Computed values

## Lu2BN2 in Cmcm
r²SCAN results
magnetization M: 0.00 Bohr magnetons per atom

## strontium zirconium oxide in P4mm
r²SCAN results
magnetization M: 0.00 Bohr magnetons per atom

## LiSrH2F in P-3m1
r²SCAN results
magnetization M: 0.00 Bohr magnetons per atom

## B2P2O7F2 in C2
r²SCAN results
magnetization M: 0.00 Bohr magnetons per atom